Computed values

We ran optB88-vdW//r2SCAN+rVV10 on the reaction [C2H5S]* + Hf(NMe2)4 → NMe2* + [C2H5S]Hf(NMe2)3 (Hf(NMe2)4 = tetrakis(dimethylamido)hafnium) at a full inhibitor layer of diethyl sulfide (bound by Et2S → C2H5S* + C2H5*; 2.7 per nm²), less one molecule per cell, on bare W(110) (1.48 nm² cell) (remark: not checked against measurements) and found that its reaction energy with the products still adsorbed, referenced to the separated reactants is -0.21 eV and its overall energy change of reaction from isolated reactants to isolated products is 0.85 eV. We ran HSE06-D3(BJ)//r2SCAN+rVV10 on the reaction MoO2Cl2 → MoO2Cl* + Cl* at a full inhibitor layer of butanethiol (bound by BuSH + OH* → C4H9S* + H2O; 3.3 per nm²), less one molecule per cell, on amorphous HfO2 surface with an OH density of 6.7 nm⁻² (cell footprint 1.19 nm²) (remark: not checked against measurements; in the adsorbed product the ligand only bridges to the surface; one patch of a glass that a learned potential made) and found that its reaction energy with the products still adsorbed, referenced to the separated reactants is -1.46 eV. When the reaction Si-H* + PH2(tBu) → Si-PH(tBu)* + H2 (PH2(tBu) = (tert-butyl)phosphine) on Si(100)-(2×1), with one H on each dimer atom (1.18 nm² cell) is calculated with r2SCAN+rVV10 (remark: not checked against measurements; the gaseous product is hardly bound there), the reaction energy with the products still adsorbed, referenced to the separated reactants is -0.04 eV. We ran ωB97M-V//r2SCAN+rVV10 with a CCSD(T) cluster correction on the reaction Ge-H* + SiHCl3 → Ge-Cl* + SiH2Cl2 on Si0.5Ge0.5(100)-(2×1), with one H on each dimer atom (1.22 nm² cell) (remark: not checked against measurements; one random arrangement of the alloy) and found that its reaction energy with the products still adsorbed, referenced to the separated reactants is -0.10 eV, its overall energy change of reaction from isolated reactants to isolated products is 0.19 eV and its desorption energy E_des of the gas-phase product is 0.29 eV. We ran r2SCAN+rVV10 on the reaction OH* + aniline → NHPh* + H2O (surface group's replacement) on hydroxylated MgO(111), with 13.1 bridging OH per nm² (0.91 nm² cell) (remark: not checked against measurements; the product isn't quite the equation's) and found that its reaction energy after desorption of the gaseous product, relative to the separated reactants is 1.03 eV and its reaction energy excluding product desorption (separated reactants to adsorbed products) is 1.92 eV. We ran rev-vdW-DF2 on Al(CH3)F2(ads) → Al(CH3)F(ads) + F(ads) on the Rh(211) surface (remark: this method puts whole depositions too far uphill) and found that its surface reaction energy ΔE, each adsorbate in its own cell is 0.72 eV. When the reaction Al(Cp)* → Al* + (Cp)* on Al-terminated RuAl(100) is calculated with RPBE//rev-vdW-DF2 (remark: this method puts whole depositions too far uphill), the surface reaction energy ΔE, each adsorbate in its own cell is -0.09 eV. When the reaction CH3C(C)CHC(CH3)CHO* → CH3C(C)CHC(CH3)CO* + H* on Ru(0001) is calculated with r2SCAN+rVV10//rev-vdW-DF2 (remark: not checked against measurements), the surface reaction energy ΔE, each adsorbate in its own cell is -0.74 eV. We ran optB88-vdW//rev-vdW-DF2 on MoO2* dissociation to MoO* and O* on the Mo/N termination of β-Mo2N(001) (remark: this method puts whole depositions too far uphill) and found that its surface reaction energy ΔE, each adsorbate in its own cell is 1.48 eV. When the reaction cyclo[CH(SiCl)CHCHCHCH]* → cyclo[CH(Si)CHCHCHCH]* + Cl* on Ni/Si-terminated NiSi(010) (axes b < a < c) is calculated with optB88-vdW//rev-vdW-DF2 (remark: not checked against measurements), the surface reaction energy ΔE, each adsorbate in its own cell is 0.48 eV. We ran optB88-vdW//rev-vdW-DF2 on bond scission in SiH2I2* yielding SiHI2* + H* on Si-terminated HfSi(210) (axes chosen so that b < c < a) (remark: not checked against measurements; an adsorbate has partly split) and found that its surface reaction energy ΔE, each adsorbate in its own cell is -0.51 eV. When the loss of one H atom from adsorbed AlH3 to the Al/Ni-terminated NiAl(110) surface, leaving AlH2* and H* is calculated with optB88-vdW//rev-vdW-DF2 (remark: this method puts whole depositions too far uphill), the surface reaction energy ΔE, each adsorbate in its own cell is -0.12 eV. When the reaction CHCHCHCHC* → CHCHCHCH* + C* on the Si-terminated tetragonal MoSi2(112) surface is calculated with optB88-vdW//rev-vdW-DF2 (remark: not checked against measurements; the surface itself rearranges), the surface reaction energy ΔE, each adsorbate in its own cell is 1.28 eV. We ran RPBE//rev-vdW-DF2 on the surface reaction H2O(ads) + F(ads) → HF(ads) + OH(ads) on Mo(110) bearing 10.7 preadsorbed F per nm² (1.12 nm² of surface per periodic cell) (remark: not checked against measurements; the layer rearranges into a higher form than its reference, and a lower one may exist; an adsorbed state may be short-lived; the layer has a lower arrangement that the search missed) and found that its surface reaction energy ΔE, each adsorbate in its own cell is 0.29 eV. When SiH3CH3* dissociation into SiH2CH3* and H* on the Si-terminated C49-TiSi2(021) surface (a < c < b) is calculated with rev-vdW-DF2 (remark: not checked against measurements), the surface reaction energy ΔE, each adsorbate in its own cell is -1.14 eV. We ran RPBE//rev-vdW-DF2 on the reaction TiCpCl2* + AlH(CH3)2Cl* → TiHCpCl2* + Al(CH3)2Cl* on Al-terminated Al3Ti(110) (remark: this method puts whole depositions too far uphill; an adsorbate has partly split) and found that its surface reaction energy ΔE, each adsorbate in its own cell is 0.06 eV. When conversion of the ring species cyclo[CH2CH2CH2CH2CH]* to cyclo[CH2CH2CH2CHCH]* with release of H* onto Co/Si-terminated CoSi2(110) is calculated with RPBE//rev-vdW-DF2 (remark: not checked against measurements), the surface reaction energy ΔE, each adsorbate in its own cell is -0.13 eV. We ran HSE06-D3(BJ)//r2SCAN+rVV10 on the reaction O-H* + Mo(NMe2)4 → O-Mo(NMe2)3* + HNMe2 (Mo(NMe2)4 = tetrakis(dimethylamido)molybdenum) on hydroxylated m-ZrO2(-111), bridging OH coverage 4.5 nm⁻² (cell footprint 1.33 nm²) (remark: not checked against measurements; its electronic state is in doubt; the gaseous product is hardly bound there) and found that its reaction energy with the products still adsorbed, referenced to the separated reactants is -1.14 eV. We ran optB88-vdW//rev-vdW-DF2 on the reaction Al(N(CH3)2)3F* → Al(N(CH3)2)2F* + N(CH3)2* on Al/Ir-terminated IrAl(110) (remark: this method puts whole depositions too far uphill) and found that its surface reaction energy ΔE, each adsorbate in its own cell is -0.52 eV. We ran r2SCAN+rVV10 on the reaction Si-H + NH3 → Si-NH2 + H2 of one molecule with one Si-H bond in amorphous SiCN:H dielectric whose H atomic fraction is 39% (represented by Si36N22C28H54) (H bound to 1 Si is displaced from Si with 1 H and 3 N ligands, at a single representative 1.47 Å bond) (remark: this method missed its lab check on reaction energies; the glass is a bond-switching model) and found that its reaction energy (relative to the gas-phase molecule and pristine glass, by-product in the gas phase, negative if exothermic) is -0.38 eV. When the reaction Ni(cyclo[CCHCHCHCH])(Cp)* → Ni(Cp)* + cyclo[CCHCHCHCH]* on Ni-terminated δ-Ni2Si(100) (axes b < a < c) is calculated with optB88-vdW//rev-vdW-DF2 (remark: this method puts whole depositions too far uphill), the surface reaction energy ΔE, each adsorbate in its own cell is 0.47 eV. When the reaction O-H* + Mo(NMe2)4 → O-Mo(NMe2)3* + HNMe2 (Mo(NMe2)4 = tetrakis(dimethylamido)molybdenum) at a full inhibitor layer of bis(dimethylamino)dimethylsilane (bound by SiMe2(NMe2)2 + H* → SiC4H12N* + C2H7N; 1.8 per nm²) on amorphous Al2O3 surface with an OH density of 7.2 nm⁻² (cell footprint 1.11 nm²) is calculated with HSE06-D3(BJ)//r2SCAN+rVV10 (remark: not checked against measurements; one patch of a glass that a learned potential made; the slab has a lower form), the overall energy change of reaction from isolated reactants to isolated products is 0.33 eV. When the reaction RuCp2 → Ru(C5H5)* + C5H5* (RuCp2 = bis(cyclopentadienyl)ruthenium) on (0001) surface of wurtzite CoO bearing 5.7 bridging OH groups per square nanometre, representing cobalt native oxide (cell footprint 1.40 nm²) is calculated with HSE06-D3(BJ)//r2SCAN+rVV10 (remark: not checked against measurements), the reaction energy with the products still adsorbed, referenced to the separated reactants is 0.73 eV. We ran optB88-vdW//rev-vdW-DF2 on the reaction Ti(N(CH3)2)2(NH)Cl* → Ti(N(CH3)2)2NCl* + H* on N/Ti-terminated TiN(100) (remark: this method puts whole depositions too far uphill) and found that its surface reaction energy ΔE, each adsorbate in its own cell is 0.79 eV. We ran rev-vdW-DF2 on the reaction CH3NH2* → CH3NH* + H* on Al/Sc-terminated Al3Sc(111) (remark: not checked against measurements) and found that its surface reaction energy ΔE, each adsorbate in its own cell is -0.32 eV. We ran rev-vdW-DF2//r2SCAN+rVV10 on the reaction HfCp(NMe2)3 → C11H22HfN3* + H* (by C-H scission; HfCp(NMe2)3 = (cyclopentadienyl)tris(dimethylamido)hafnium) at a full inhibitor layer of acetic acid (bound by AcOH → C2H3O2* + ½ H2; 6.7 per nm²) on bare Cu(111) (1.48 nm² cell) (remark: not checked against measurements; a product has no bond to the surface, and might desorb; the inhibitors move aside, over an unknown barrier) and found that its reaction energy with the products still adsorbed, referenced to the separated reactants is 0.99 eV. When the reaction O-H* + Hf(MeCp)2Me2 → O-Hf(MeCp)Me2* + MeCpH (Hf(MeCp)2Me2 = dimethylbis(methylcyclopentadienyl)hafnium) on β-Si3N4(0001) with 6.0 OH and 6.0 NH per nm² (1.50 nm² cell) is calculated with rev-vdW-DF2//r2SCAN+rVV10 (remark: not checked against measurements; the slab has a lower form), the reaction energy with the products still adsorbed, referenced to the separated reactants is -0.81 eV, the overall energy change of reaction from isolated reactants to isolated products is -0.36 eV and the desorption energy E_des of the gas-phase product is 0.45 eV. When the Si3H8* → SiH3SiH2* + SiH3* step on the ScSi(010) slab with Sc and Si in its terminating layer (bulk axis order c < a < b) is calculated with RPBE//rev-vdW-DF2 (remark: not checked against measurements), the surface reaction energy ΔE, each adsorbate in its own cell is -0.82 eV. When the reaction SiF3I* → SiF2I* + F* on Co/Si-terminated CoSi(100) is calculated with optB88-vdW//rev-vdW-DF2 (remark: not checked against measurements), the surface reaction energy ΔE, each adsorbate in its own cell is -0.94 eV. We ran rev-vdW-DF2//r2SCAN+rVV10 on the reaction OH* + CF3COOH → O2CCF3* + H2O on amorphous SiO2 surface with an OH density of 4.1 nm⁻² (cell footprint 1.45 nm²) (remark: not checked against measurements; one patch of a glass that a learned potential made; the slab has a lower form) and found that its reaction energy with the products still adsorbed, referenced to the separated reactants is -0.47 eV, its overall energy change of reaction from isolated reactants to isolated products is 0.14 eV, its annealed-surface reaction energy, separated reactants to separated products is -0.05 eV and its desorption energy E_des of the gas-phase product is 0.60 eV. We ran optB88-vdW//rev-vdW-DF2 on the IrH(CO)3* + H* → Ir(CO)3* + H2* step on the (111) surface of Ir (remark: this method puts whole depositions too far uphill) and found that its surface reaction energy ΔE, each adsorbate in its own cell is 0.71 eV. When the reaction H* + H* → H2(g) (recombinative desorption) at the two atoms of one dimer (Si-H and Si-H) on otherwise clean (2×1)-Si(001) with a lone Sb atom right below the active site (cell cross-section 2.36 nm² parallel to the surface) is calculated with rev-vdW-DF2//r2SCAN+rVV10 (remark: not checked against measurements), the reaction energy ΔEr to the isolated products is 1.85 eV, the reaction energy, final state = products on the surface before desorption is 1.78 eV and the desorption energy E_des (gaseous product) is 0.07 eV.